Computed values

We ran RPBE//r²SCAN+rVV10 on the reaction H2O(g) → O(surface) + H2(g) on diamond(111), with one H on each top C atom, after adsorbing 1.1 O per nm² (0.88 nm² cell) (remark: r2SCAN+rVV10 missed its lab check on metals) and found that its avg. reaction energy, zero to current coverage is 1.16 eV.